{"formula": "Al3Ta3C", "sg": "Fd-3m, No. 227", "xc": "r²SCAN", "proportion of the positive part of the thermal expansion coefficient α at 300 K cancelled by phonons with Grüneisen parameter γ < 0, from the r2SCAN functional [%]": 0.00, "mean linear thermal expansion coefficient at 300 K within the full quasi-harmonic approximation (r2SCAN) [×10⁻⁶ K⁻¹]": 7.4, "thermal mismatch stress per kelvin on silicon (r2SCAN thermal expansion) [MPa/K]": 1.85}
{"formula": "Al4ZnMgS8", "sg": "F-43m, No. 216", "case": "temperature: 300", "xc": "HSE", "BTE-predicted c-direction phonon thermal conductivity κph at 300 K in HSE06 [W/mK]": 10.07}
{"formula": "Cd2YBaLi3Sb4(0001) surface", "sg": "P3m1, No. 156", "xc": "r²SCAN", "remark": "may be polar", "surface energy σ [J/m²]": 0.47}
{"formula": "Rh2CuKO4", "sg": "P-3m1, No. 164", "xc": "r2SCAN+U", "G-modulus [GPa]": 53, "modulus of elasticity in tension [GPa]": 143}
{"formula": "Pt3ZnO7", "sg": "R-3, No. 148", "case": "temperature: 300", "xc": "Boltzmann equation in r2SCAN", "average lattice thermal conductivity at 300 K from the Boltzmann transport equation with r2SCAN [W/mK]": 51.34, "lattice thermal conductivity along the least conductive direction at 300 K (r2SCAN) [W/mK]": 7.77, "κL,max/κL,min (r2SCAN, 300 K)": 9.4, "average frequency-normalised phonon broadening at 300 K at the r2SCAN level [%]": 0.5, "ratio of coherence conductivity κc to total lattice thermal conductivity κL at 300 K (BTE with the r2SCAN functional) [%]": 0.76}
{"formula": "LuNaO2", "sg": "R-3m, No. 166", "xc": "r²SCAN", "ρ [g/cm3]": 7.31, "cohesive energy [eV atom⁻¹]": 5.83}
{"formula": "HgMo3Se6", "sg": "P-3m1", "xc": "r2SCAN+rVV10", "G-modulus [GPa]": 28, "modulus of elasticity in tension [GPa]": 70}
{"formula": "WNaN2", "sg": "P63/mmc, No. 194", "xc": "r2SCAN, from the optical spectrum", "plasma frequency of the conduction electrons [eV]": 3.70}
{"formula": "Heusler GaPd2Li(331) surface", "sg": "Fm-3m, No. 225", "xc": "r²SCAN", "surface energy σ [J/m²]": 1.20}
{"formula": "AgCuSiTe3", "sg": "Cc", "xc": "r²SCAN", "ρ [g/cm3]": 5.75, "formation energy with respect to competing phases [meV/atom]": 21, "cohesive energy [eV atom⁻¹]": 3.14}
{"formula": "Cs2NaNiPd2RhTe6", "sg": "C2/m", "case": "(001) surface, no spin", "xc": "r2SCAN+rVV10", "surface energy σ [J/m²]": 0.35}
{"formula": "Nb2ZrC3", "sg": "C2/m, No. 12", "xc": "r²SCAN", "net magnetic moment μ [μB per atom]": 0.00}
{"formula": "ZnHg2Te2Se", "sg": "Imm2, No. 44", "xc": "HSE06 with spin-orbit coupling", "energy gap Eg from the HSE06 hybrid functional with spin–orbit interaction [eV]": 0.17, "VBM spin splitting (HSE06) [meV]": 4, "HSE06 linear spin-splitting constant α_VBM [eV Å]": 0.97, "Rashba contribution to the spin texture at the valence band edge (HSE06) [%]": 86, "single-axis spin fraction at the valence band edge in HSE06 [%]": 85, "overall single-axis fraction of the VBM spin texture (HSE06) [%]": 79}
{"formula": "Mg6HgZn3", "sg": "P63mc", "xc": "r²SCAN", "V/N [Å³ per atom]": 19.7}
{"formula": "W2HfO8", "sg": "C2/c, No. 15", "xc": "r²SCAN", "G-modulus [GPa]": 37, "modulus of elasticity in tension [GPa]": 91}
{"formula": "(C2H6)(CH4)(HCl)2(PBrF2)", "sg": "P1, No. 1", "case": "gap: G0W0", "xc": "the Bethe-Salpeter equation (on r2SCAN's bands, from G0W0's gap)", "theoretical first bright exciton energy (based on the G0W0 gap) [eV]": 5.78}
{"formula": "CsAsTeO6", "sg": "P312, No. 149", "xc": "r²SCAN", "formation energy from the elements [eV atom⁻¹]": -1.42}
{"formula": "InMgCuTe3", "sg": "Cm, No. 8", "xc": "strained cells' stresses (r2SCAN+rVV10)", "longitudinal (P-wave) modulus fed into AMSET [GPa]": 70}
{"formula": "TiFeRb2O4", "sg": "I-4, No. 82", "xc": "r2SCAN+U", "largest site-resolved magnetic moment [μ_B]": 3.33, "volume magnetization μ0M [T]": 0.00, "lowest energy among non-FM spin configurations, referenced to FM [meV per magnetic atom]": -3}
{"formula": "Mo3Ni2TlCsO12", "sg": "P213, No. 198", "xc": "r2SCAN+U", "theoretical smallest valence-to-conduction band separation at the same k-point [eV]": 4.01}
{"formula": "Hf2Co2SnTe", "sg": "P-4m2", "xc": "r2SCAN+rVV10", "bulk modulus B [GPa]": 152}
{"formula": "GaN", "sg": "P42/mnm, No. 136", "case": "temperature: 300", "xc": "Boltzmann equation in the hybrid HSE06", "orientation-averaged phonon thermal conductivity at 300 K calculated with the HSE06 hybrid functional [W/mK]": 156.3, "smallest eigenvalue of κ_lat (HSE06, phonon BTE, T = 300 K) [W/mK]": 140.07, "max/min LTC anisotropy at 300 K (DFT-HSE06 + BTE)": 1.35, "HSE06 mean relative line width of the phonon modes at 300 K from the Peierls-Boltzmann equation [%]": 0.54, "fractional contribution of the wave-like channel to κph at T = 300 K (BTE, HSE06 force constants) [%]": 0.10, "experiment": "GaN (P63mc): thermal conductivity 2 W/(cm K) (approximate)"}
{"formula": "Sc8Sb7Te", "sg": "Fm-3m, No. 225", "xc": "r2SCAN+rVV10", "bulk modulus B [GPa]": 73}
{"formula": "HgSrO2", "sg": "R-3m, No. 166", "xc": "an optimally tuned hybrid (PBE-based, with a spin-orbit correction)", "theoretical lowest direct band gap minus fundamental band gap from the optimally tuned hybrid [eV]": 0.21}
{"formula": "MoTi3C3", "sg": "Cmcm, No. 63", "xc": "anisotropic Eliashberg theory in r2SCAN", "r2SCAN superconducting critical temperature from the anisotropic Eliashberg equations [K]": 0.2}
{"formula": "OsSb3", "sg": "Im-3", "xc": "GGA-PBEsol", "net magnetic moment μ [μB per atom]": 0.00}
{"formula": "Re4VTa5", "sg": "P4/mmm, No. 123", "case": "spin-orbit: if heavy", "xc": "the bands' velocities (r2SCAN, with PBEsol's spin-orbit correction)", "r²SCAN intraband plasma frequency with spin-orbit coupling correction, if any [eV]": 4.73}
{"formula": "ordered Hf0.5Ti0.5O2", "sg": "P2/c, No. 13", "xc": "r²SCAN", "net magnetic moment μ [μB per atom]": 0.00}
{"formula": "Al5Cu", "sg": "Cmcm, No. 63", "xc": "r2SCAN, from the optical spectrum", "plasma frequency of the conduction electrons [eV]": 7.99}
{"formula": "C54 NbSi2(001) surface", "xc": "r²SCAN", "electron work function [eV]": 4.17, "experiment": "NbSi2 (P6222): work function 4.34 eV"}
{"formula": "Na4Li8Sn3Bi", "sg": "Pm-3m", "xc": "r²SCAN", "bulk modulus B [GPa]": 27}
{"formula": "VScO3", "sg": "Pnma, No. 62", "xc": "HSE06, on the structure from r2SCAN+U", "high-frequency dielectric constant ε∞": 5.00}